Simulation summary

Calculations on N_O in InGaZnO4 (P2/m) (cation-ordered cell, O site with 3 In + 1 Zn neighbours and average bond length 2.12 Å, M = 0 μB at charge +5, M = 1 μB at charge +4) with DFT-HSE06 (remark: it has rearranged away from the named sites; an unsure charge correction) yield an E(+5/+4) - E_VBM of 0.21 eV and an E_CBM - E(+5/+4) of 2.81 eV.